thorium tritelluride (ThTe3) (No. 11) by r²SCAN+rVV10 -> shear modulus of elasticity 14.7 GPa, E-modulus 37.4 GPa, transverse contraction ratio 0.27, density 7.15 g/cm^3, bulk modulus B 25.5 GPa, universal elastic anisotropy index 1.0; vs experiment: density 7.44 g/cm³ (monoclinic, X-ray)
La-Rh-In compound LaRhIn (No. 11) by r2SCAN -> plasma energy 2.60 eV, rms electron group velocity at EF 3.11 ×10⁵ m/s, ρλ 24.3 ×10⁻¹⁶ Ω m², min. plasma freq. 1.76 eV, maximum plasma frequency 3.68 eV, resistivity–mean free path product along the best axis 12.6 ×10⁻¹⁶ Ω m²